Computed values

Li6HgBi (space group R-3m) / r2SCAN+rVV10 / calculated energy band gap 0.0 eV
BaNiAsH (space group P4/nmm) / r²SCAN / calculated energy band gap 0.0 eV
Ga2SnSiS6 (space group P1) / HSE / calculated energy band gap 3.4 eV
CaPb2F6 (space group I4/mmm) / HSE / calculated energy band gap 5.8 eV
KVBr6 (space group C2/c) / r2SCAN+rVV10 / calculated energy band gap 0.4 eV
CsHfS2 (space group R-3m) / GGA-PBE / calculated energy band gap 0.0 eV
Cs2Se (space group Pnma) / HSE / calculated energy band gap 2.9 eV
HfMo8Ga (space group C2/m), without spin polarization / r²SCAN / calculated energy band gap 0.0 eV
NaAl(SO4)2 (space group P-4) / r²SCAN / calculated energy band gap 6.3 eV
Ba2CaTaO5(OH) (space group Cm) / DD-r2SCANH with spin-orbit coupling / calculated energy band gap 6.8 eV
Li12In4AsP7 (space group C2) / TASK / calculated energy band gap 2.5 eV
Bi6WO12 (space group R-3) / HSE / calculated energy band gap 3.4 eV
Cs2NiSb2 (space group Cmcm) / HSE / calculated energy band gap 1.4 eV
Ba2RhGe (space group P4/nmm) / r²SCAN / calculated energy band gap 0.0 eV
Ga2ICl7 (space group C2) / r2SCAN+D4 / calculated energy band gap 2.6 eV
SrTiCl6 (space group P-1) / HSE / calculated energy band gap 3.5 eV
LaThN2Br (space group P2/m) / r2SCAN+rVV10 / calculated energy band gap 1.7 eV
BaCu5ZnP2 (space group P4/mmm) / r²SCAN / calculated energy band gap 0.0 eV
NaAuTe (space group Pmma) / HSE / calculated energy band gap 1.7 eV
BaPb3S4 (space group I4/mmm) / HSE / calculated energy band gap 1.4 eV
BaHSBr (space group Cm) / r2SCAN+rVV10 / calculated energy band gap 4.0 eV
Li7PbSi2 (space group R3m) / r²SCAN / calculated energy band gap 0.0 eV
hexagonal BaTiO3 (space group P63/mmc) / HSE / calculated energy band gap 3.3 eV [expt.: BaTiO3 (tetragonal, P4mm): band gap = 3.2 eV]
SrZn2O3 (space group Cmc21) / HSE / calculated energy band gap 3.3 eV